Simulation summary

HfO2 in the tetragonal P42/nmc structure with Sb replacing 18.8% of the cations, charge-balanced by vacancies on 4.69% of the O sites, unstressed, disorder represented by a single Hf26Sb6O61 quasirandom cell by r2SCAN (remark: the same calculation in r2SCAN+rVV10 missed its lab check; the tetragonal cell is distorted, and is tetragonal only on average) -> mean static permittivity (at fixed strain) 29.0, lowest principal static permittivity (at fixed strain) 23.0, middle principal static permittivity (at fixed strain) 30.8, highest principal static permittivity (at fixed strain) 33.3
alpha-quartz silicon(IV) oxide, complex formed by the Li interstitial and a C atom occupying a Si lattice site, charge 0, C1 symmetry, local vibrational mode: the 2nd highest of 3, mainly a stretch of O-C, in a phonon gap by r2SCAN (remark: its lab check passed, but had no case like this) -> harmonic wavenumber 995 cm-1, harmonic wavenumber (¹³C in place of ¹²C at the defect's C) 977 cm-1, harmonic wavenumber (¹⁸O in place of ¹⁶O at an O 1.41 Å from the defect's C) 983 cm-1
SiH3Br adsorbed on the Si-terminated TaSi2(10-12) surface by optB88-vdW//rev-vdW-DF2 (remark: the same calculation in rev-vdW-DF2 missed its lab check) -> adsorption energy (negative if bound) -0.42 eV, formation energy (against SiH4(g), HBr(g) and H2(g)) -1.18 eV
tetragonal copper dialuminide (CuAl2) (I4/mcm, No. 140), Na atom occupying an Al lattice site by optB86b-vdW on r2SCAN geometries (remark: not checked against measurements) -> solution energy (against bulk Na and bulk Al) 1.02 eV
AlEt3 adsorbed on bare TiN(100), associative (non-dissociative) adsorption at 0.86 nm⁻² by vdW-DF2 (remark: the same calculation in r2SCAN+rVV10 missed its lab check; counts from the monomer, though the vapour can be largely dimers) -> adsorption energy (negative if bound) -1.38 eV
amorphous HfO2 with 6.7 OH/nm², trimethoxy(phenyl)silane adsorbed, 1.19 nm² supercell by transition-state theory on ωB97M-V//r2SCAN+rVV10 (remark: not checked against measurements; includes a surface proton's move; one patch of a glass that a learned potential made) -> Arrhenius activation energy of molecular desorption (250 °C) 1.61 eV, log10 of the rate constant of molecular desorption in s⁻¹ (150 °C) 2.5, log10 of the rate constant of molecular desorption in s⁻¹ (250 °C) 6.2, log10 of the rate constant of molecular desorption in s⁻¹ (350 °C) 8.7, log10 of the rate constant of molecular desorption in s⁻¹ (450 °C) 10.5
gallium monophosphide (GaP), B atom occupying a P lattice site, q = -2, defect density 1×10²⁰ cm⁻³, without phonon-carrier scattering by HSE06 (partly with r2SCAN force constants) + T-matrix and Boltzmann transport (remark: the same calculation in r2SCAN missed its lab check on dopants that give free carriers; the defect's scattering is probably a little low) -> mean phonon-defect scattering rate from the force-constant change alone (0.5 THz) 0.00062 ns⁻¹, mean phonon-defect scattering rate from the force-constant change alone (1 THz) 0.018 ns⁻¹, mean phonon-defect scattering rate from the force-constant change alone (1.5 THz) 0.13 ns⁻¹, mean phonon-defect scattering rate from the force-constant change alone (2 THz) 1.1 ns⁻¹, mean phonon-defect scattering rate from the force-constant change alone (3 THz) 23 ns⁻¹
wurtzite Al0.75Sc0.25N doped with 8.33% B on the cation sites, Al32Sc12B4N48 SQS (one configuration), (0001) film strained biaxially by 0%, homogeneous +P to -P or reverse switching through the layered hexagonal structure by r2SCAN+rVV10 (remark: this method missed its lab check; real films switch at far lower fields) -> intrinsic coercive field from the path's steepest slope (forward) 19.7 MV/cm, intrinsic coercive field from the path's steepest slope (backward) 23.2 MV/cm
a 6-atom Au cluster on bare Si(100), with buckled dimers (p(2×2)), lowest form found, unreacted with the surface by r2SCAN+rVV10 (remark: this method missed its lab check; a larger cell may hold a lower, longer shape; rests on an intact structure that is metastable against reacting with the surface) -> energy per atom relative to the bulk metal -0.05 eV, binding energy per atom against free atoms (positive if bound) 3.87 eV, energy to split into adsorbed clusters of 4 and 2 atoms 0.69 eV, energy to split into adsorbed clusters of 3 and 3 atoms 0.65 eV
wurtzite AlN doped with 16.7% La on the cation sites, (0001) film, in-plane biaxial strain +1%, a single quasi-random Al40La8N48 configuration by PBEsol (remark: not checked against measurements) -> static permittivity perpendicular to c (at fixed strain) 12.07, static permittivity along c (at fixed strain) 14.19
one W atom on free-standing monolayer 1H-MoS2 with one S vacancy in the top face, under 4% biaxial tensile strain, adatom arriving from the upper side, at its relaxed position, 80-atom periodic layer by r2SCAN+rVV10 -> highest filled level relative to the vacuum (on the atom's side) -5.72 eV, lowest empty level relative to the vacuum (on the atom's side) -5.10 eV
HF/H3O⁺-mediated cleavage of the Zr–N bond in aqueous solution (oxidised zirconium nitride surface modelled as a ZrF3-NHZr(OH)3 cluster), 3 more waters included explicitly, 1 mol dm⁻³ etchant with its components already associated, metal first takes up the new ligand by PBE0-D3(BJ)/SMD//B3LYP-D4 (remark: this method missed its lab check; the change with temperature is unreliable; the metal has fewer neighbors than in many solids, so may react far more easily than its film; the metal may hold too few waters; ωB97M-V's barriers on metals are below measured ones; forms with a further bridge, which can be much lower, were left out) -> log10 of the Eyring rate per bond in s⁻¹ (80 °C, 1 mol/L of preassociated etchant) 4.1
Pca2₁ ZrO2 with 6.25% B on cation sites, compensated by vacancies on 1.56% of O sites, fully relaxed, one Zr30B2O63 SQS, uniform shift-across (SA) switching path through Pbcm, O passing through the cation planes by r2SCAN+rVV10 -> volume per cation site (at the transition state) 33.14 Å³, calculated band gap (at the transition state) 4.0 eV
Ta(NtBu)(NMe2)3 adsorbed on bare Cu(111), associative (non-dissociative) adsorption at 0.67 nm⁻² by r2SCAN+rVV10 (remark: this method missed its lab check) -> adsorption energy (negative if bound) -2.00 eV
polar orthorhombic (Pca21) Hf0.5Zr0.5O2 with Sc on 6.25% of the cation sites and W on 3.12% of the cation sites, stress-free, one quasi-random Zr15Hf14Sc2WO64 cell, single domain, axis 1 the long one and 3 along the polarization as counted from fluorite by PBEsol (remark: not checked against measurements) -> elastic constant C44 84 GPa, elastic constant C55 84 GPa, elastic constant C66 122 GPa
orthorhombic nickel monosilicide (NiSi) (Pnma, No. 62), Zr atom occupying a Si lattice site by RPBE + defect scattering theory (remark: not checked against measurements) -> residual resistivity in the dilute limit (averaged over directions) 21.6 μΩ cm per at.%
SiH(NH2)2⁺ formation from gas-phase SiH2(NH2)2 (e⁻ + SiH2(NH2)2 → SiH(NH2)2⁺ + H + 2e⁻) by B2GP-PLYP-D3(BJ)//ωB97X-D3(BJ) (remark: not checked against measurements) -> thermochemical threshold energy at 0 K 9.68 eV
CH3CHO* → CH3CO* + H* on Ir(211) by rev-vdW-DF2 (remark: this method missed its lab check) -> activation barrier from the adsorbed reactant 0.03 eV, energy of the transition state relative to the gas-phase reactant -1.63 eV
Zr on Mo's site beside an adatom of H in free-standing monolayer 2H-MoS2 by HSE06 (remark: the same atoms are lower as another defect; such sites, shapes and spins missed their lab check) -> distance from the Zr atom to its nearest neighbour, S (charge +1) 2.49 Å, Bader charge of the Zr atom (charge +1) 1.92 e, distance from the H atom to its nearest neighbour, S (charge +1) 1.35 Å, height of the H atom above the sheet's outer atomic plane (charge +1) 1.28 Å, Bader charge of the H atom (charge +1) 0.10 e, net spin moment (charge 0) 1 μB
hexagonal carborundum (SiC) (P6_3mc, No. 186), gallium replacing silicon at the carbon-core 30° Shockley partial basal dislocation, 4H polytype, Burgers vector 1/3⟨1-100⟩, line along ⟨11-20⟩, glide plane (0001), core structure: glide set, with its core atoms paired along the line, one defect per 12.3 Å of line by dielectric-dependent r2SCAN hybrid on r2SCAN geometries (remark: the same calculation in r2SCAN missed its lab check in Si) -> binding energy to the dislocation (positive if they attract, charge -1) 0.42 eV
cubic elemental tantalum (Ta) (Im-3m, No. 229), hop of a single Nb impurity into an adjacent Ta vacancy, d = 2.86 Å, Δ(x, y, z) = (0.5, 0.5, 0.5) in fractional coordinates by LAK + a wind-force scattering model (remark: the same calculation in r2SCAN missed its lab check; its sign is often wrong in transition metals) -> electron-wind coefficient K, the wind's effective charge times the resistivity (negative if pushed along the electron flow) (current along the jump) 96 μΩ cm
amorphous In-Ga-Zn oxide (In:Ga:Zn = 1:3:2), O atom (neighbours Ga at 1.81 Å (which has 4 O), Ga at 1.82 Å (4 O), Zn at 2.30 Å (5 O); 2.85 Å from the defect) at interstitial H (charge -1; as H on metal; nearest metals Zn at 1.7 Å, Zn at 2.1 Å, Ga at 2.5 Å, In at 3.2 Å and Zn at 3.4 Å) by HSE06 ΔSCF on r2SCAN geometries (remark: not checked against measurements; a learned potential made the glass; usually not the lowest form at this charge; without the cell's charged background, about 0.2 eV higher per unit of positive charge) -> core-level O 1s binding-energy shift (relative to its element's mean in the defect-free film) -0.12 eV
the gas-phase dissociation TiPhCl3 → TiCl3 + Ph by ωB97M-V//ωB97X-D3(BJ) (remark: not checked against measurements) -> bond dissociation energy at 0 K 2.49 eV
cubic wolfram (W) (Im-3m, No. 229), substrate-free layer, 0.46 nm thick, parallel to the (111) plane, 5 ML thick by RPBE on rescaled r2SCAN geometries (remark: this method missed its lab check on elements' work functions) -> work function 3.84 eV
the gas-phase ion-pair formation e⁻ + Co(CO)2(NO)(N2) → Co(CO)2(NO)⁻ + N2⁺ + e⁻ by ωB97M-V//ωB97X-D3(BJ) (remark: not checked against measurements; spin-contaminated) -> thermochemical threshold energy at 0 K 14.85 eV
hydroxylated (0001) surface of α-Al2O3 with a bridging OH density of 15.3 nm⁻², reaction O-H* + MoCl5 → O-MoCl4* + HCl (first ligand exchange), 1.37 nm² surface cell by HSE06-D3(BJ)//r2SCAN+rVV10 (remark: not checked against measurements) -> adsorption energy before reaction (negative if bound) -1.51 eV, reaction energy (from the separated reactants to the separated products) -1.59 eV, reaction energy (from the separated reactants to the separated products, at the best site found) -1.66 eV, reaction energy (from the separated reactants to the adsorbed products, before desorption) -2.06 eV, desorption energy of the gaseous product 0.47 eV
the gas-phase dissociative ionization e⁻ + Ta(CH2Ph)Cl4 → Ta(CH2Ph)Cl3⁺ + Cl + 2 e⁻ by r2SCAN-D4//ωB97X-D3(BJ) (remark: not checked against measurements) -> thermochemical threshold energy at 0 K 10.09 eV
gaseous 1,2,4-triazole, N atom (bonded to H, C and N), isolated gas-phase molecule by r2SCAN+rVV10 -> bond length N-H 1.01 Å, bond length N-C 1.34 Å, bond length N-N 1.35 Å
β-Si3N4(0001) (6.0 NH2/nm², 6.0 NH/nm²), N atom (in CH5GaN; bonded to 2 H and Ga; accepting 2 H bonds from N, donating an H bond to N) of the adsorbed product of the step N-GaMe2* + NH3 → N-GaMe(NH2)* + CH4 (earlier: GaMe3 binds at N-H and loses Me as CH4), adsorbed at an areal density of 0.67/nm² by PBEsol ΔSCF on r2SCAN+rVV10 geometries (remark: its lab check passed, but had no case like this; the product may have lower forms) -> core-level N 1s binding energy (from the vacuum level of the adsorbate-free surface, calibrated to one measured line) 401.33 eV, core-level N 1s binding-energy shift (relative to the substrate's own line) 0.78 eV
elementary step CH3CH2CH2CH2* → CH3CH2CH2CH* + H* at the Al/Sc-terminated (111) surface of Al3Sc by harmonic transition-state theory on RPBE//rev-vdW-DF2 -> log10 of the forward rate constant in s⁻¹ (200 °C) 3.5, log10 of the forward rate constant in s⁻¹ (300 °C) 5.2, log10 of the forward rate constant in s⁻¹ (400 °C) 6.4, log10 of the backward rate constant in s⁻¹ (300 °C, per site at unit coverages) 2.8
HfO2 in the tetragonal P42/nmc structure with Sc replacing 6.25% of the cations, charge-balanced by vacancies on 1.56% of the O sites, ε_xx = ε_yy = 0% referred to the polar phase's (111) plane, this phase's own lowest-energy orientation, one SQS realization, Hf30Sc2O63 by PBEsol (remark: not checked against measurements; the tetragonal cell is distorted, and is tetragonal only on average) -> mean optical permittivity 5.10
intermediate in the aqueous cleavage of the Si-O bond of Si(NH2)2(OH)-OSiH3 (a cluster model of silicon oxynitride) by OH⁻, 3 further explicit waters, etchant at 1 mol/L, associative path; at this point: adduct by ωB97M-V/SMD//B3LYP-D4 -> Si-O Wiberg bond order (bond to the leaving group) 0.48, intrinsic atomic orbital charge on the central Si 1.78 e, intrinsic atomic orbital charge on the leaving O -1.02 e